Calculated properties

| compound | symmetry | system | functional | remark | isotropic hyperfine parameter a for ²⁷Al [MHz] | axial part b of the aluminum-27 hyperfine interaction (A∥ = A<sub>iso</sub> + 2b) [MHz] |
|---|---|---|---|---|---|---|
| wurtzite AlN | P63mc | Hf on Al's site, charge 0, spin 1/2, about Cs symmetry, nucleus: Al with 4 N at 1.87 to 1.90 Å, 5.33 Å from the atom with the most spin, mean of 2 alike | DD-PBE0 on HSE06 geometries | the isotropic part lacks core polarization | 24.5 | 1.20 |